compound; symmetry; system; theory; remark; formation energy with Fermi level in mid gap [eV]
monoclinic MoErO4F; #14; V(F) defect, in the growth that favours it most; r2SCAN with HSE06 band edges; further charges may be stable; -0.58
CoP2; P21/c; Se on P's site, site 4e at 0.34 0.63 0.13, in the growth that favours it most; r2SCAN with HSE06 band edges; -; 0.17
cubic hafnium(IV) nitride; -; H(i) defect, in the growth that favours it most; r2SCAN with HSE06 band edges; -; 1.85
spinel zinc thioaluminate; -; N(S) defect, in the growth that favours it most; r2SCAN with HSE06 band edges; further charges may be stable; 2.02